First-principles data

Within HSE, Mg2Cd2HgSeTe4 (C2) (remark: doubtful: it includes the strain energy of another functional's geometry) is found to have a mixing energy relative to Cd4HgSeTe4 and Mg4HgSeTe4 in the I-4 structure of 0.371 meV atom⁻¹.